Computed values

Formula & Symmetry & Case & Functional & Result \\
\hline
SnGaBa & P6$_3$/mmc & wavelength: 1064, thickness: 10 & PBEsol, for the best-conducting or the mean polarisation & energy of the first plasmon for the polarisation of highest conductivity or averaged over polarisations 10.63 eV \\
RhCaH$_3$ & Pm$\bar{3}$m & - & anisotropic Eliashberg theory in PBEsol & superconducting transition temperature from anisotropic Eliashberg theory 0.0 K \\
ZnMg$_2$BN$_3$ & P6$_3$/mmc & - & DFT-r2SCAN & net magnetic moment μ 0.00 μB per atom \\
LuScW2N6 & R3 & - & DFT-HSE06 & calculated E$_g$^dir 2.56 eV; calculated band-gap energy (incl. SOC) 2.29 eV \\